Simulation summary

According to optB88-vdW on rev-vdW-DF2 geometries, an ordered monolayer of the phosphonic acid C12H27O3P (R-PO(OH)2 → RPO3* + H2, R = dodecyl) on bare Cu(111) (4.55 molecules per nm², 1 per cell) (remark: not checked against measurements) has a reaction energy per molecule relative to the uncoated surface and gas-phase molecules (negative = favorable) of -2.16 eV.

According to r²SCAN+rVV10 on rev-vdW-DF2 geometries, an ordered monolayer of the amine C4H11N (R-NH2 → RNH2*, R = butyl) on bare monoclinic HfO2(-111) (2.29 molecules per nm², 1 per cell) (remark: not checked against measurements) has a reaction energy per molecule relative to the uncoated surface and gas-phase molecules (negative = favorable) of -1.85 eV.